{"compound": "wurtzite InN", "space_group": "P63mc", "system": "interstitial Pd", "method": "DD-RSH-CAM", "distance from the Pd atom to its nearest neighbour, N (charge +2) [Å]": 2.26, "distance from the Pd atom to its nearest neighbour, N (charge +1) [Å]": 1.99}
{"compound": "reaction Ti(CH3)Cp2* → Ti(CH3)(Cp)* + (Cp)* on Si-terminated C49-TiSi2(021) (axes a < c < b)", "method": "rev-vdW-DF2", "remark": "this method puts whole depositions too far uphill", "reaction energy (each species adsorbed separately) [eV]": -0.71}
{"compound": "GaP", "space_group": "F-43m", "system": "Mg on Ga's site at the Ga core of the Lomer edge dislocation, Burgers vector 1/2⟨110⟩, line along ⟨110⟩, glide plane (001), core structure: 5/7 ring, one defect per 15.4 Å of line", "method": "HSE06 on r2SCAN geometries", "remark": "the same calculation in r2SCAN missed its lab check in Si; includes the potential of a charged line, which depends on the cell; the crystal between the cell's cores is strongly sheared", "binding energy to the dislocation (positive if they attract, charge -1) [eV]": 0.48}
{"compound": "Ge (germanium)", "system": "nickel at a substitutional site, charge-neutral", "method": "PBEsol (partly with r2SCAN force constants) + T-matrix and Boltzmann transport", "remark": "the same calculation in r2SCAN missed its lab check; rough, as its electronic state depends on the k-points; the host's gap nearly or wholly closes in this functional; rough, as an atom is too loosely held to be harmonic; the force constants are rough", "lattice thermal conductivity at 300 K (1e17 defects/cm³) [W/(m K)]": 48.7, "lattice thermal conductivity at 300 K (1e18 defects/cm³) [W/(m K)]": 44.3, "lattice thermal conductivity at 300 K (1e19 defects/cm³) [W/(m K)]": 33.7, "lattice thermal conductivity at 300 K (1e20 defects/cm³) [W/(m K)]": 16.5, "lattice thermal conductivity at 300 K (1e21 defects/cm³) [W/(m K)]": 4.73}
{"compound": "the aqueous cleavage of the Si-N bond of SiF3-NHSiH3 (a cluster model of silicon nitride) by H3PO4", "system": "2 further explicit waters, etchant at 1 mol/L, associative path", "method": "PBE0-D3(BJ)/SMD//B3LYP-D4", "remark": "this method missed its lab check; in ωB97M-V/SMD it lies below a neighboring minimum, so is no barrier from that side", "Gibbs energy of the first transition state relative to the separated reactants (Si-O forms, 25 °C) [kJ/mol]": 29.7}
{"compound": "H-passivated Si(100)-2×1 surface made up of H–Si–Si–H dimers", "system": "band of the symmetric N-C stretch of CH2 bonded to C and N (mixed with the C-C stretch of CH3 bonded to C; rock of CH3 bonded to C; the higher in wavenumber of 2 such; one mode per cell) at the reacting site after the step Si-H* + Hf(NEt2)4 → Si-Hf(NEt2)3* + HNEt2, cell area 1.2 nm²", "method": "rev-vdW-DF2", "remark": "the product may have lower forms", "mean length of the stretching bonds [Å]": 1.466}
{"compound": "deposition of MoSi2(s) from MoI4(g) and 8 SiH3Cl(g), releasing 4 SiCl2(g), 2 SiI2(g) and 12 H2(g)", "method": "optB88-vdW//rev-vdW-DF2", "remark": "this method missed its lab check, putting depositions too far uphill", "electronic reaction energy [eV]": 4.93, "reaction free energy with each gas at 1 bar (200 °C) [eV]": -0.84, "reaction free energy with each gas at 1 bar (300 °C) [eV]": -1.90, "reaction free energy with each gas at 1 bar (400 °C) [eV]": -2.98}
{"compound": "an N dangling bond (backed by three Ga) with Se in place of the N near the interface of SiO2 on the polar faces of GaN", "system": "1.1 Å into the GaN from interface 2, the N face, (000-1), of GaN against SiO2", "method": "HSE", "remark": "one site in one model; this method missed its lab check", "isotropic Se-77 hyperfine coupling of the atom with the most spin (charge state +1) [MHz]": 937.0}
{"compound": "zinc-blende CdTe", "space_group": "F-43m", "system": "Mn on Cd's site, with the pure elements as reservoirs", "method": "HSE", "remark": "a hybrid suits this metal reservoir poorly; not checked against measurements", "formation energy with Fermi level in mid gap [eV]": -0.83, "most stable charge with Fermi level in mid gap [e]": 0.00, "formation energy with Fermi level at valence band top (charge 0) [eV]": -0.83}
{"compound": "Si0.5Ge0.5(100)-(2×1), with one H on each dimer atom", "system": "etch step (*Si)Ge(OH)3 + H2O(g) + H2O(g) → *SiH + Ge(OH)4(g) + H2O(g) (H2O breaking the last Ge-Si back bond, with a second H2O as the proton's relay; once the site has reacted with 2 H2O), at the Ge that starts bonded to O at 1.78, O at 1.79, O at 1.80 and Si at 2.39 Å, whose 2.39 Å bond breaks, 1.22 nm² cell", "method": "r2SCAN+rVV10", "remark": "its k-points omit Γ, so the gap may be too wide; may include the relief of strain in an etched pit; one random arrangement of the alloy", "highest occupied level of the slab (after the step, with any gaseous product gone, relative to vacuum) [eV]": -5.07, "lowest unoccupied level of the slab (after the step, with any gaseous product gone, relative to vacuum) [eV]": -3.26}
{"compound": "Si dangling bond (backed by three C) with As in place of the Si near the interface of nitrided SiO2 on the polar faces of 4H-SiC", "system": "nitrided SiO2/4H-SiC interface 1 (Si face, (0001)), 0.7 Å into the 4H-SiC", "method": "HSE", "remark": "one site in one model; not checked against measurements", "passivation reaction energy (negative if exothermic) exchanging atoms with grey As and Si (Fermi level at mid-gap of 4H-SiC) [eV]": 0.03}
{"compound": "amorphous oxide with a metal composition of In:Ga:Zn = 1:4:1", "system": "Ga atom (bonded to 4 O at 1.79 to 1.89 Å), pristine structure from quench run 5", "method": "HSE06 on r2SCAN geometries", "remark": "such values missed their lab check; a learned potential made the glass", "quadrupole coupling C_Q of ⁷¹Ga [MHz]": 16.4}
{"compound": "indium gallium oxide (amorphous, 1 In per 1 Ga)", "system": "O atom (bonded to 3 In; 3.13 Å from the defect) at an O vacancy (charge 0; the missing O was bonded to 2 In and 2 Ga; nearest metals In at 2.0 Å, Ga at 2.0 Å, Ga at 2.4 Å, In at 2.9 Å and In at 3.4 Å)", "method": "LAK on r2SCAN geometries", "remark": "such values missed their lab check; a learned potential made the glass", "quadrupole coupling C_Q of ¹⁷O [MHz]": 4.08}
{"compound": "clean β-Si3N4(0001) surface", "system": "etch step SF4(g) → 3 F (each on 1 Si) + SF (on 1 N), with the surface's Si-N parted, and Si-N and Si-N formed (SF4 breaking its S-F bond), 1.50 nm² surface cell", "method": "HSE06-D3(BJ)//r2SCAN+rVV10", "remark": "the surface is metastable, as it has a lower form", "computed gap of the thin slab with its surface states (before the step) [eV]": 3.77, "highest occupied level of the slab (before the step, relative to vacuum) [eV]": -6.76, "lowest unoccupied level of the slab (before the step, relative to vacuum) [eV]": -2.99, "computed gap of the thin slab with its surface states (with the products adsorbed) [eV]": 1.62}
{"compound": "gallium zinc oxide (amorphous, 1 Ga per 2 Zn)", "system": "O atom (bonded to 4 Zn; 2.71 Å from the defect) at interstitial H (charge -1; as H on metal; nearest metals Zn at 1.6 Å, Zn at 1.7 Å, Zn at 2.3 Å, Zn at 2.5 Å and Ga at 2.9 Å)", "method": "r²SCAN", "remark": "not checked against measurements; a learned potential made the glass; usually not the lowest form at this charge; without the cell's charged background, about 0.2 eV higher per unit of positive charge; with the core hole its sign may differ", "initial-state O 1s binding-energy shift (relative to its element's mean in the defect-free film) [eV]": 0.12, "initial-state O 1s binding-energy shift (relative to the same atom without the defect) [eV]": 0.23}
{"compound": "B-tantala", "system": "beryllium substituting for tantalum, at the chemical-potential limit giving the lowest formation energy, Δμ(Be) = -4.85 eV, Δμ(Ta) = -8.07 eV (elemental references)", "method": "r2SCAN with HSE06 band edges", "remark": "not checked against measurements", "formation energy with Fermi level at valence band top (charge +2) [eV]": 2.08}
{"compound": "(21-31) twin in hcp Ru doped with Nb at the boundary", "system": "area per solute atom of 0.93 nm²", "method": "r²SCAN", "remark": "this method missed its lab check", "segregation energy from a substitutional site in bulk Ru (negative if bound) (most stable site) [eV]": -0.71}
{"compound": "InAl3As4", "space_group": "P-43m", "system": "Ba on In's site, an ordered alloy", "method": "r²SCAN", "distance from the Ba atom to its nearest neighbour, As (charge +1) [Å]": 2.88, "displacement of the Ba atom from the lattice site (charge +1) [Å]": 0.92, "distance from the Ba atom to its nearest neighbour, As (charge 0) [Å]": 2.92, "displacement of the Ba atom from the lattice site (charge 0) [Å]": 0.69, "distance from the Ba atom to its nearest neighbour, As (charge -1) [Å]": 2.97, "displacement of the Ba atom from the lattice site (charge -1) [Å]": 0.50}
{"compound": "Cu2Al3", "space_group": "P-3m1", "system": "free-standing 1.84 nm thick (10-10) film, 16 atomic layers, both faces Al-terminated, 300 K, current along [1-210]", "method": "RPBE on rescaled r2SCAN geometries", "remark": "not checked against measurements", "ballistic conductance per width [G₀/nm]": 14.4, "ballistic conductance per cross-sectional area [×10¹⁵ S/m²]": 0.594, "ratio to the bulk's ballistic conductance per area": 0.976, "ratio to the bulk's conductivity (at the same constant relaxation time)": 0.800}
{"compound": "gas-phase dissociative ionization e⁻ + NbO(OH)(OiPr)2 → Nb(OH)(OiPr)2 + O⁺ + 2 e⁻", "method": "PBE0-D3(BJ)//ωB97X-D3(BJ)", "remark": "not checked against measurements; a ground state's spin is unsure", "thermochemical threshold energy at 0 K [eV]": 21.57}
{"compound": "amorphous oxide with a metal composition of In:Ga:Zn = 1:3:2", "system": "O atom (neighbours Zn at 1.89 Å (which has 3 O), Zn at 1.96 Å (4 O), Zn at 2.00 Å (4 O), Zn at 2.10 Å (4 O); 2.46 Å from the defect) at an O vacancy (charge +2; the missing O was bonded to 1 In, 1 Ga and 2 Zn; nearest metals Ga at 1.9 Å, Zn at 2.3 Å, Zn at 2.3 Å, In at 2.8 Å and Zn at 3.4 Å)", "method": "LAK ΔSCF on r2SCAN geometries", "remark": "not checked against measurements; a learned potential made the glass; without the cell's charged background, about 0.2 eV higher per unit of positive charge", "core-level O 1s binding-energy shift (relative to its element's mean in the defect-free film) [eV]": -0.03}
{"compound": "hydroxylated monoclinic HfO2(001), with 7.6 bridging OH per nm², then modified (OH replaced by Br: 0.9 per nm²)", "system": "recoil ejection of Br from the surface, topmost Br, bonded to 1 surface Hf atom, initial velocity along the outward normal, 1.06 nm² supercell, T = 0 K", "method": "HSE06 on r2SCAN geometries", "remark": "not checked against measurements", "frozen-atom removal energy (to take neutral Br far away with every atom frozen) [eV]": 5.05}
{"compound": "GaN (gallium nitride)", "system": "beryllium substituting for gallium paired with scandium substituting for gallium, net magnetization 1 μB (q = 0), 0 μB (q = -1)", "method": "HSE", "remark": "such values missed their lab check", "effective phonon energy (charge 0, along the 0/-1 configuration coordinate) [meV]": 34, "relaxation energy (charge -1, from the geometry of charge 0) [eV]": 1.12, "Huang Rhys factor (charge -1, from the geometry of charge 0)": 23, "effective phonon energy (charge -1, along the 0/-1 configuration coordinate) [meV]": 45, "emission width at 0 K (electron capture at charge 0) [eV]": 0.44}
{"compound": "loss of one N(CH3)2 ligand from Al(N(CH3)2)2(Me-amd)* to give Al(N(CH3)2)(Me-amd)* + N(CH3)2* on RuAl(110) (Al/Ru-terminated)", "system": "Me-amd: N,N'-dimethylacetamidinate", "method": "RPBE//rev-vdW-DF2", "remark": "this method puts whole depositions too far uphill", "reaction energy (each species adsorbed separately) [eV]": -0.83}